DFT results

formula; space group; system; functional; result
YWN2; P-1; (02-1) surface; r²SCAN; electron work function 2.2 eV
orthorhombic LiRh₃; Imm2, #44; -; r²SCAN; atomic volume 13 Å^3/atom
orthorhombic MgO₅V₂; Cmcm, #63; -; HSE; theoretical Eg^dir 3.85 eV
cubic LaO₄Pd₃; Pm3̄n, #223; -; r²SCAN; "G 44 GPa; Young's modulus 121 GPa"